## Ba2V4Te3O18 [C2/c], geometry optimized with r2SCAN
DD-RSH-CAM with spin-orbit coupling results
calculated band gap: 5.60 eV